DFT results

Compound	System	Method	Remark	log10 of the reactive sticking coefficient at 300 °C, neglecting site blocking by the layer
HCOOH* dissociation to HCO* + OH* on Ru(10-15) with 1.8 acac/nm² preadsorbed	1.69 nm² cell, acac: acetylacetonate	harmonic transition-state theory on r²SCAN+rVV10//rev-vdW-DF2	the same calculation in rev-vdW-DF2 missed its lab check on clean surfaces' barriers; any barrier to entering the layer is left out	0.0
the reaction MoO2F2* → MoOF2* + O* on Mo(110) precovered with 10.7 CO per nm²	1.12 nm² cell	harmonic transition-state theory on r²SCAN+rVV10//rev-vdW-DF2	the same calculation in rev-vdW-DF2 missed its lab check on clean surfaces' barriers; the layer rearranges into a higher form than its reference, and a lower one may exist; any barrier to entering the layer is left out; may be too fast, as any rise to the separated fragments isn't counted	0.0
reaction Rh(acac)(cod)* → Rh(cod)* + acac* on Rh(211) precovered with 1.1 acac per nm²	1.78 nm² cell, acac: acetylacetonate, cod: 1,5-cyclooctadiene	harmonic transition-state theory on RPBE//rev-vdW-DF2	the barrier may be far too high, as the path may not begin at the reactant's lowest pose; may be too fast, as any rise to the separated fragments isn't counted	-20.5
reaction Ir(C2H4)2(Cp)* → Ir(cyclo[CCHCHCHCH])(C2H4)2* + H* on Ir(111) precovered with 5.0 O per nm²	1.61 nm² cell	harmonic transition-state theory on optB88-vdW//rev-vdW-DF2	the same calculation in rev-vdW-DF2 missed its lab check on clean surfaces' barriers; the barrier may be too low, as DFT didn't follow the whole path; any barrier to entering the layer is left out; no saddle, as the path falls straight to the products; may be too fast, as any rise to the separated fragments isn't counted	0.0
SiCl2* → SiCl* + Cl* on O-precovered Co/Si-terminated CoSi(100) (10.2 O/nm²)	1.17 nm² cell	harmonic transition-state theory on rev-vdW-DF2	this method missed its lab check on clean surfaces' barriers; the saddle has no imaginary mode on a rigid slab; the surface itself rearranges; counts from the reactant's rearranged layer; may include a further rebuilding of the surface; any barrier to entering the layer is left out	0.0